Computed values

Compound & Space group & Case & Method & Remark & E_vac − E_CBM [eV] \\
\hline
Na4H3F & P4/mmm & (110) surface, 12.0 Å film & DFT (PBE) & - & 0.85 \\
WSSe & Pm, monoclinic & free-standing 2D crystal, number of layers: 2 & optB86b-vdW & doubtful & 3.93 \\